Calculated properties

WC run on hexagonal TiNb₄AlC₂ (P6̄m2, No. 187) (remark: doubtful: it includes the strain energy of another functional's geometry) finished: formation energy per atom = -0.47 eV per atom
PBEsol run on rhombohedral In₂Ga₃N₃As₂ (R3m, No. 160) finished: formation energy per atom = 0.00 eV per atom
HSE06 run on tetragonal CuInSiS₄ (I4̄, No. 82) finished: formation energy per atom = -0.67 eV per atom
BLYP run on Ta2Ti2Ru (I4/mmm) finished: formation energy per atom = -0.18 eV per atom
PBEsol run on hexagonal Ti₂Zn (P6₃/mmc, No. 194) finished: formation energy per atom = -0.11 eV per atom
LDA run on orthorhombic HfNb₂Ni₆Ga₃ (Immm, No. 71) (remark: doubtful: it includes the strain energy of another functional's geometry) finished: formation energy per atom = -0.47 eV per atom
PBEsol run on tetragonal ZnAl₂SnBi₄ (I4̄2m, No. 121) finished: formation energy per atom = 0.11 eV per atom
r2SCAN run on orthorhombic BaSrSnGe (Amm2, No. 38) finished: formation energy per atom = -0.75 eV per atom
r2SCAN run on tetragonal Ba₂Li (I4/mcm, No. 140) finished: formation energy per atom = 0.03 eV per atom
PET-OMAD-S (machine-learned potential) run on tetragonal CuGeP₂ (I4̄2d, No. 122) finished: formation energy per atom = -0.05 eV per atom
r2SCAN+rVV10 run on rhombohedral Nb₃W₃AlSn (R3, No. 146) finished: formation energy per atom = -0.07 eV per atom
r2SCAN run on Ca2Zn4S5Se (P3m1) finished: formation energy per atom = -1.27 eV per atom
r2SCAN-L run on tetragonal ZrTiZn (P4/nmm, No. 129) finished: formation energy per atom = -0.16 eV per atom
SCAN+rVV10 run on Mg2ScWO6 (R3) (remark: doubtful: it includes the strain energy of another functional's geometry) finished: formation energy per atom = -2.95 eV per atom
r2SCAN+SOC run on rhombohedral Hf₃N₄ (R3̄m, No. 166) finished: formation energy per atom = -1.79 eV per atom
PET-MAD-S 1.6 (machine-learned potential) run on rhombohedral BaCu₂Al (R3̄m, No. 166) finished: formation energy per atom = -0.22 eV per atom
LDA run on hexagonal CrGeN₂ (P6₃/mmc, No. 194) (remark: doubtful: it includes the strain energy of another functional's geometry) finished: formation energy per atom = -0.33 eV per atom
LDA run on tetragonal MgIn₂Te₄ (P4̄2m, No. 111) finished: formation energy per atom = -0.43 eV per atom
r2SCAN run on tetragonal Fr₂ZnF₄ (I4/mmm, No. 139) finished: formation energy per atom = -2.78 eV per atom
SevenNet-l3i5 (machine-learned potential) run on rhombohedral LiNbO₃ (R3c, No. 161) finished: formation energy per atom = -2.48 eV per atom; vs lab value: formation enthalpy = -1365.2 kJ/mol (hexagonal, 298 K)
r2SCAN run on rhombohedral Cd₃HgZn₃S₇ (R3m, No. 160) finished: formation energy per atom = -0.78 eV per atom
SCAN run on hexagonal Zr₄B₂SnGe (P6̄m2, No. 187) finished: formation energy per atom = -0.68 eV per atom
HSE06 run on LiCuZn2 (Immm) finished: formation energy per atom = -0.18 eV per atom
LDA run on trigonal Ti₃VAl₂N₂ (P3m1, No. 156) (remark: doubtful: it includes the strain energy of another functional's geometry) finished: formation energy per atom = -1.31 eV per atom